Computed values

Calculations on the third intermediate in the aqueous cleavage of the Nb-O bond of NbO(OH)2-ONbO(OH)2 (a cluster model of Nb2O5) by HF2⁻ (3 further explicit waters, etchant at 1 mol/L, a path on which the metal first binds the new group; at this point: with the bond whole and a new group other than water on the metal) with ωB97M-V/SMD//B3LYP-D4 yield a Wiberg bond order (WBO) of the niobium–oxygen bond to the leaving group of 0.47, an intrinsic atomic orbital partial charge on the central niobium atom of 1.88 e and a q_IAO(leaving O) of -0.83 e.

Calculations on the first intermediate in the aqueous cleavage of the Nb-O bond of NbO(OH)2-ONbO(OH)2 (a cluster model of Nb2O5) by HCl (3 further explicit waters, etchant at 1 mol/L, its parts already together, a path on which the metal first binds the new group; at this point: with the bond whole and a new group other than water on the metal) with ωB97M-V/SMD//B3LYP-D4 yield a Wiberg bond order (WBO) of the niobium–oxygen bond to the leaving group of 1.06, an intrinsic atomic orbital partial charge on the central niobium atom of 1.69 e, a q_IAO(leaving O) of -0.77 e and a WBI of the newly formed Nb–Cl bond of 0.62.